DFT results

According to r²SCAN+U, Ge2MoO6 [C2/c] (remark: not an altermagnet) has a spin polarisation of a current along its best direction of 0.00 %, a largest altermagnetic splitting of 0.00 eV and a mean altermagnetic splitting of 0.000 eV.

At the r2SCAN meta-GGA level, Ba2Mn3Sb2O2 [I4/mmm] (remark: not an altermagnet) shows a spin polarisation of a current along its best direction of 0.00 %, a largest altermagnetic splitting of 0.00 eV and a mean altermagnetic splitting of 0.000 eV.

According to r²SCAN+U, Y3FeO6 [Cmc21] (remark: not an altermagnet) has a spin polarisation of a current along its best direction of 0.00 %, a largest altermagnetic splitting of 0.00 eV and a mean altermagnetic splitting of 0.000 eV.

At the r²SCAN+U level, ZnMo4O8 [C2] (remark: not an altermagnet) shows a spin polarisation of a current along its best direction of 0.00 %, a largest altermagnetic splitting of 0.00 eV and a mean altermagnetic splitting of 0.000 eV.

At the r2SCAN meta-GGA level, BiRuO4 [Fdd2] shows a spin polarisation of a current along its best direction of 24 %, a largest altermagnetic splitting of 0.35 eV, a mean altermagnetic splitting of 0.096 eV and a lead of the best altermagnetic order over the best other of 36.8 meV per magnetic atom.

At the r²SCAN+U level, vanadium(II) oxide [P42/mmc] (remark: not an altermagnet) shows a spin polarisation of a current along its best direction of 0.00 %, a largest altermagnetic splitting of 0.00 eV and a mean altermagnetic splitting of 0.000 eV.

At the r²SCAN+U level, MnTaO4 [I41md] (remark: not an altermagnet) shows a spin polarisation of a current along its best direction of 0.00 %, a largest altermagnetic splitting of 0.00 eV and a mean altermagnetic splitting of 0.000 eV.

At the r²SCAN+U level, Sr3V5O12 [Ia-3d] (remark: not an altermagnet) shows a spin polarisation of a current along its best direction of 0.00 %, a largest altermagnetic splitting of 0.00 eV and a mean altermagnetic splitting of 0.000 eV.

According to r2SCAN meta-GGA, TbFe2SiC [C2/c] has a spin polarisation of a current along its best direction of 34 %, a largest altermagnetic splitting of 0.43 eV, a mean altermagnetic splitting of 0.071 eV and a lead of the best altermagnetic order over the best other of 73.7 meV per magnetic atom.

According to r2SCAN meta-GGA, Bi2RuO5 [P21/c] (remark: not an altermagnet) has a spin polarisation of a current along its best direction of 0.00 %, a largest altermagnetic splitting of 0.00 eV and a mean altermagnetic splitting of 0.000 eV.